{"formula": "clinoenstatite (magnesium metasilicate)", "xc": "r2SCAN", "one-dimensional rms displacement of Mg atoms at 0 K [Å]": 0.050, "one-dimensional rms displacement of Si atoms at 0 K [Å]": 0.040, "one-dimensional rms displacement of O atoms at 0 K [Å]": 0.053}
{"formula": "monoclinic CaY2Si2S8", "sg": "Cc, #9", "case": "T/K = 300", "xc": "r2SCAN", "third-order force as a percentage of the second-order force for classical thermal displacements": 16, "percent 4-phonon contribution to τ⁻¹ of heat-carrying phonons": 19, "100 × κ_C/(κ_P + κ_C)": 54}
{"formula": "tetragonal Cu2BeGeS4", "sg": "I-42m, #121", "xc": "HSE06 + SOC", "Seebeck coefficient S (undoped, DOS scattering, 900 K) [μV K⁻¹]": -531}
{"formula": "orthorhombic PbB4O7 (lead tetraborate)", "sg": "Pmn21, #31", "case": "T/K = 600", "xc": "r2SCAN", "κ_ph ∥ a [W/(m·K)]": 4.1, "lattice thermal conductivity along [010] [W/(m·K)]": 5.6, "lattice thermal conductivity along [001] [W/(m·K)]": 5.4}